Compound	Space group	Method	Colour CIELAB (L*)	Colour CIELAB (a*)	Colour CIELAB (b*)	Colour CIELAB (C*)
Sr2Cu3AgSn4	P-4m2	r2SCAN	74	15	9	18
Pd2AgAu5	Pbam	r2SCAN	78	7	1	7
orthorhombic Al3Ir2NiTiZr2	Amm2, No. 38	r2SCAN	78	0.00	2	2
La2Ni4GeP3	P-4m2	r2SCAN	73	2	2	2